First-principles data

| crystal | symmetry | theory | remark | ΔH_f [eV/atom] |
|---|---|---|---|---|
| hexagonal cesium cadmium antimonide CsCdSb | P63/mmc | hybrid DFT (HSE06) | - | -0.5 |
| trigonal Al2NP | P3m1 | DFT (r2SCAN) | - | -0.8 |
| orthorhombic titanium tungsten boride TiWB2 | Amm2 | DFT-PBEsol | - | -0.8 |
| triclinic Ga6AsP3Sb2 | P1 | PBEsol+D3 | doubtful: it includes the strain energy of another functional's geometry | -0.3 |
| tetragonal HfPd2Cu intermetallic | P4/mmm | hybrid DFT (HSE06) | doubtful: it includes the strain energy of another functional's geometry | -0.6 |
| rhombohedral InScSeTe2 | R-3m | optB88-vdW | doubtful: it includes the strain energy of another functional's geometry | -0.8 |
| Ba2Rh2Zn | R-3m | PET-OMat-S (machine-learned potential) | - | -0.3 |
| monoclinic ZrTiSe3S3 | Pm | optB88-vdW | - | -1.2 |